Calculated properties

AuSnSb2 in Cmmm | DFT (PBEsol) | energy of formation -0.05 eV/atom
Na5LiO6 in R32 | r²SCAN+D3(BJ)-ATM | energy of formation -1.19 eV/atom
KHg2InSe4 in I222 | PBEsol+D3(BJ) (remark: doubtful: it includes the strain energy of another functional's geometry) | energy of formation -0.46 eV/atom
PbSnSTe in P21/m | PET-MAD-S 1.6 (machine-learned potential) | energy of formation -0.47 eV/atom
Pb6S3SeTe2 in C2/m | optB86b-vdW (remark: doubtful: it includes the strain energy of another functional's geometry) | energy of formation -0.55 eV/atom
KNa2BN2 in I4/mmm | PET-MAD-S 1.6 (machine-learned potential) | energy of formation -0.68 eV/atom
Hf8Co2MgAg in I4/mmm | PET-OMat-S (machine-learned potential) | energy of formation -0.16 eV/atom
Mo2GeSi3 in P4/mmm | DFT-LDA | energy of formation -0.48 eV/atom